Simulation summary

a single Mo adatom at an A step (with a square microfacet) of Ag(111) / r2SCAN+rVV10 (remark: the adatom is metastable, as it's lower once it enters or rearranges the surface) / energy at the step's foot relative to the terrace: -0.677 eV
single Rh adatom at a close-packed step on vicinal Nb(110) / r2SCAN+rVV10 (remark: the program warned about an electronic state; the slab's magnetism may be an artefact) / energy at the step's foot relative to the terrace: -0.618 eV
a single Al adatom at a B step (with a triangular microfacet) of Pt(111) / r2SCAN+rVV10 (remark: the slab's magnetism may be an artefact) / energy at the step's foot relative to the terrace: -0.837 eV
a single Mn adatom at an A step (with a square microfacet) of Ir(111) / DFT (PBEsol) / energy at the step's foot relative to the terrace: -1.170 eV
Ta monomer at an A step (square microfacet) on Ti(0001) / RPBE (remark: the adatom is metastable, as it's lower once it enters or rearranges the surface) / energy at the step's foot relative to the terrace: -0.951 eV
a single Cr adatom at an A step (with a square microfacet) of Ru(0001) / DFT (PBEsol) (remark: functionals disagree on its spin) / energy at the step's foot relative to the terrace: -0.981 eV
one Sn adatom at the triangular-microfaceted B step of the Au(111) surface / DFT (PBEsol) / energy at the step's foot relative to the terrace: -0.615 eV
Pd monomer at an A step (square microfacet) on Os(0001) / RPBE / energy at the step's foot relative to the terrace: -0.931 eV
single Fe adatom at a close-packed step on vicinal Ta(110) / RPBE / energy at the step's foot relative to the terrace: -0.572 eV
one Ag adatom at the triangular-microfaceted B step of the Mg(0001) surface / r2SCAN+rVV10 (remark: the adatom is metastable, as it's lower once it enters or rearranges the surface) / energy at the step's foot relative to the terrace: -0.710 eV
single Al adatom at a close-packed step on vicinal Ni(100) / r2SCAN+rVV10 / energy at the step's foot relative to the terrace: -0.448 eV
a single Ni adatom at an A step (with a square microfacet) of Hf(0001) / RPBE (remark: the program warned about an electronic state; the slab's magnetism may be an artefact) / energy at the step's foot relative to the terrace: -0.476 eV
a single Au adatom at a B step (with a triangular microfacet) of Pd(111) / DFT (PBEsol) (remark: the program warned about an electronic state) / energy at the step's foot relative to the terrace: -0.732 eV
Al monomer at an A step (square microfacet) on Rh(111) / RPBE / energy at the step's foot relative to the terrace: -1.049 eV
single Sn adatom at a close-packed step on vicinal W(110) / r2SCAN+rVV10 (remark: the slab's magnetism may be an artefact) / energy at the step's foot relative to the terrace: -0.684 eV
single Nb adatom at a close-packed step on vicinal V(110) / RPBE (remark: the program warned about an electronic state) / energy at the step's foot relative to the terrace: -0.967 eV